[r2SCAN on r2SCAN+rVV10 geometries] silanol-terminated SiO2 (α-cristobalite, (101) face) with 4.9 single ≡Si–OH sites per nm², N atom (in C10H29N4Ta; bonded to C and Ta) of reacted Ta(NtBu)(NMe2)3 (turned into C10H29N4Ta (with H2 from the slab, on O)), surface coverage 0.61 nm⁻² (remark: other products may be lower): Bader charge of N (ground state) = -1.22 e, Bader charge of N (with the core hole, counting its charge) = -1.09 e, adsorbate's gain of Bader electrons with the core hole (which overstates the charge transfer) = 0.14
[r²SCAN] amorphous HfO2 between TiN(111) electrodes with 5.2 more O per nm², N atom (bonded to 6 Ti at 2.03 to 2.14 Å; 1.1 Å into the electrode from the electrode's outer plane) in a stack (remark: one small model of the interface; the stack has a lower, rebuilt form): Bader charge of N (ground state) = -1.89 e
[r²SCAN] β-Si3N4 (P63/m), B on Si's site next to interstitial O, charge -1: Bader charge of N (one atom 0.9 Å from the defect's centre) = -1.47 e, Bader charge of N (one atom 1.8 Å from the defect's centre) = -2.25 e, Bader charge of Si (one atom 2.2 Å from the defect's centre) = 3.10 e, Bader charge of N (one atom 2.2 Å from the defect's centre) = -2.25 e, Bader charge of Si (one atom 2.4 Å from the defect's centre) = 3.08 e, Bader charge of Si (one atom 2.6 Å from the defect's centre) = 3.08 e
[r2SCAN on r2SCAN+rVV10 geometries] Ru(0001) slab with an ordered (2×2) overlayer of O adatoms in threefold hcp positions (¼ monolayer), N atom (in H3N2; bonded to H and N, and to 2 Ru of the surface) of the adsorbed product of the step N2H4 → NHNH2* + H* (N2H4 dissociates at a bond to H), surface coverage 0.99 nm⁻² (remark: the product may have lower forms): Bader charge of N (ground state) = -0.72 e, Bader charge of N (with the core hole, counting its charge) = -0.82 e, adsorbate's gain of Bader electrons with the core hole (which overstates the charge transfer) = 0.69
[r2SCAN on r2SCAN+rVV10 geometries] bare TiN (100) substrate, surface N atom (bonded to 5 Ti, and to Zr of the adsorbate; 0.2 Å above the adsorbate-free surface's top heavy atom) beside intact adsorbed ZrCp(NMe2)3, surface coverage 0.86 nm⁻²: Bader charge of N (ground state) = -1.88 e, Bader charge of N (with the core hole, counting its charge) = -1.56 e
[r²SCAN] wurtzite GaN (P63mc), As on N's site next to As on N's site, charge +2, atom: N with 4 Ga at 1.91 to 1.98 Å, 3.5 Å from the defect: Bader charge of N (ground state) = -1.58 e, change in the Bader charge of N (from the perfect crystal) = 0.03 e
[r2SCAN on r2SCAN+rVV10 geometries] O-covered Mo(110) (0.50 ML, threefold sites, 2×1), N atom (bonded to 2 C and Zr, and to 2 Mo of the surface) of intact adsorbed Zr(NMe2)4, surface coverage 0.89 nm⁻² (remark: partly dissociated, with a bond stretched by over 18%): Bader charge of N (ground state) = -1.24 e, Bader charge of N (with the core hole, counting its charge) = -1.20 e, adsorbate's gain of Bader electrons with the core hole (which overstates the charge transfer) = 0.53
[r2SCAN on r2SCAN+rVV10 geometries] hydroxylated (001) surface of anatase TiO2 with 4.7 terminal OH groups per nm², N atom (in NH4, which has no bond to the surface; bonded to 4 H; donating 3 H bonds to O) of reacted NH3 (turned into NH4 (with H from the slab, with no bond to the surface)), surface coverage 0.78 nm⁻² (remark: the real surface's full reconstruction is left out; other products may be lower): Bader charge of N (ground state) = -1.30 e, Bader charge of N (with the core hole, counting its charge) = -1.35 e, adsorbate's gain of Bader electrons with the core hole (which overstates the charge transfer) = 0.21
[r2SCAN on r2SCAN+rVV10 geometries] pristine cobalt (0001) substrate, N atom (bonded to H and 2 C, and to Co of the surface) of intact adsorbed pyrrole, surface coverage 1.19 nm⁻²: Bader charge of N (ground state) = -1.23 e, Bader charge of N (with the core hole, counting its charge) = -1.24 e, adsorbate's gain of Bader electrons with the core hole (which overstates the charge transfer) = 0.76
[r²SCAN] 2H-AlN, Al-site vanadium, charge +2, atom: N with 1 V at 1.83 Å and 3 Al at 1.98 Å, 1.8 Å from the defect: Bader charge of N (ground state) = -1.94 e, change in the Bader charge of N (from the perfect crystal) = 0.46 e
[r2SCAN on r2SCAN+rVV10 geometries] pristine iridium (111) substrate, N atom (bonded to 2 C and Ta, and to Ir of the surface; one of 3 alike) of intact adsorbed Ta(NMe2)5, surface coverage 0.98 nm⁻² (remark: partly dissociated, with a bond stretched by over 18%): Bader charge of N (ground state) = -1.14 e, Bader charge of N (with the core hole, counting its charge) = -1.15 e, adsorbate's gain of Bader electrons with the core hole (which overstates the charge transfer) = 0.72, range of the initial-state N 1s shifts over the like atoms (highest less lowest) = 0.34 eV
[r2SCAN on r2SCAN+rVV10 geometries] gaseous (tert-butylimido)tris(dimethylamido)tantalum (Ta(NtBu)(NMe2)3), N atom (bonded to 2 C and Ta; one of 3 alike), single molecule in vacuum: Bader charge of N (ground state) = -1.29 e, Bader charge of N (with the core hole, counting its charge) = -1.19 e